Compound  System  Method  Result
isolated neutral Mn–Cd atom pair  lowest electronic state found  scalar-relativistic r2SCAN  HOMO level at 1.3 Å separation -3.90 eV; HOMO level at 1.4 Å separation -3.42 eV; HOMO level at 1.5 Å separation -3.90 eV; HOMO level at 1.6 Å separation -3.82 eV; HOMO level at 1.8 Å separation -3.63 eV; HOMO level at 2 Å separation -3.40 eV
isolated neutral Kr–Xe atom pair  lowest electronic state found  scalar-relativistic r2SCAN  HOMO level at 1.3 Å separation -2.63 eV; HOMO level at 1.4 Å separation -2.78 eV; HOMO level at 1.5 Å separation -2.75 eV; HOMO level at 1.6 Å separation -2.70 eV; HOMO level at 1.8 Å separation -2.64 eV; HOMO level at 2 Å separation -3.47 eV
isolated neutral Pd–Ag atom pair  lowest electronic state found  scalar-relativistic r2SCAN  HOMO level at 2.4 Å separation -4.94 eV
isolated neutral C–Cu atom pair  lowest electronic state found  scalar-relativistic r2SCAN  HOMO level at 0.125 Å separation -6.65 eV; HOMO level at 0.15 Å separation -6.33 eV; HOMO level at 0.2 Å separation -5.86 eV; HOMO level at 0.25 Å separation -5.80 eV; HOMO level at 0.3 Å separation -5.89 eV; HOMO level at 0.35 Å separation -5.96 eV
isolated neutral Na–K atom pair  lowest electronic state found  scalar-relativistic r2SCAN  HOMO level at 0.125 Å separation -4.32 eV; HOMO level at 0.15 Å separation -4.64 eV; HOMO level at 0.2 Å separation -4.97 eV; HOMO level at 0.25 Å separation -4.96 eV; HOMO level at 0.3 Å separation -4.67 eV; HOMO level at 0.35 Å separation -5.21 eV
isolated neutral C–Cl atom pair  lowest electronic state found  scalar-relativistic r2SCAN  HOMO level at 0.8 Å separation -3.93 eV; HOMO level at 0.9 Å separation -3.62 eV; HOMO level at 1 Å separation -3.58 eV; HOMO level at 1.1 Å separation -3.68 eV; HOMO level at 1.2 Å separation -3.87 eV; HOMO level at 1.3 Å separation -4.13 eV
isolated neutral Kr–Ba atom pair  lowest electronic state found  scalar-relativistic r2SCAN  HOMO level at 0.8 Å separation -2.75 eV; HOMO level at 0.9 Å separation -2.40 eV; HOMO level at 1 Å separation -2.00 eV; HOMO level at 1.1 Å separation -1.68 eV; HOMO level at 1.2 Å separation -2.50 eV; HOMO level at 1.3 Å separation -2.92 eV
isolated neutral Ar–Mo atom pair  lowest electronic state found  scalar-relativistic r2SCAN  HOMO level at 1.2 Å separation -3.99 eV; HOMO level at 1.3 Å separation -4.41 eV; HOMO level at 1.4 Å separation -4.23 eV; HOMO level at 1.5 Å separation -4.00 eV; HOMO level at 1.6 Å separation -3.78 eV; HOMO level at 1.8 Å separation -3.45 eV
isolated neutral Na–Ta atom pair  lowest electronic state found  scalar-relativistic r2SCAN  HOMO level at 1.2 Å separation -3.02 eV; HOMO level at 1.3 Å separation -3.45 eV; HOMO level at 1.4 Å separation -3.47 eV; HOMO level at 1.5 Å separation -3.38 eV; HOMO level at 1.6 Å separation -3.33 eV; HOMO level at 1.8 Å separation -3.24 eV
isolated neutral Be–Bi atom pair  lowest electronic state found  scalar-relativistic r2SCAN  HOMO level at 1.6 Å separation -5.42 eV; HOMO level at 1.8 Å separation -5.02 eV; HOMO level at 2 Å separation -4.72 eV; HOMO level at 2.2 Å separation -4.38 eV
isolated neutral Na–Mn atom pair  lowest electronic state found  scalar-relativistic r2SCAN  HOMO level at 1.6 Å separation -2.82 eV; HOMO level at 1.8 Å separation -2.66 eV; HOMO level at 2 Å separation -2.47 eV; HOMO level at 2.2 Å separation -2.29 eV; HOMO level at 2.4 Å separation -2.14 eV; HOMO level at 2.6 Å separation -2.98 eV
isolated neutral Ti–Au atom pair  lowest electronic state found  scalar-relativistic r2SCAN  HOMO level at 2.2 Å separation -3.96 eV
isolated neutral Si–Hg atom pair  lowest electronic state found  scalar-relativistic r2SCAN  HOMO level at 1.2 Å separation -5.72 eV; HOMO level at 1.3 Å separation -5.51 eV; HOMO level at 1.4 Å separation -5.37 eV; HOMO level at 1.5 Å separation -5.28 eV; HOMO level at 1.6 Å separation -5.20 eV; HOMO level at 1.8 Å separation -5.07 eV
an isolated pair of neutral As and In atoms  lowest electronic state found  scalar-relativistic r2SCAN  HOMO level at 0.3 Å separation -2.73 eV; HOMO level at 0.35 Å separation -2.57 eV; HOMO level at 0.4 Å separation -2.78 eV; HOMO level at 0.45 Å separation -2.29 eV; HOMO level at 0.5 Å separation -2.06 eV; HOMO level at 0.6 Å separation -2.67 eV
isolated neutral B–Cr atom pair  lowest electronic state found  scalar-relativistic r2SCAN  HOMO level at 0.35 Å separation -3.49 eV; HOMO level at 0.4 Å separation -2.48 eV; HOMO level at 0.45 Å separation -1.75 eV; HOMO level at 0.5 Å separation -1.30 eV; HOMO level at 0.6 Å separation -2.92 eV; HOMO level at 0.7 Å separation -3.09 eV
isolated neutral B–Ar atom pair  lowest electronic state found  scalar-relativistic r2SCAN  HOMO level at 0.07 Å separation -3.37 eV; HOMO level at 0.1 Å separation -3.15 eV; HOMO level at 0.125 Å separation -3.10 eV; HOMO level at 0.15 Å separation -3.10 eV; HOMO level at 0.2 Å separation -3.08 eV; HOMO level at 0.25 Å separation -3.02 eV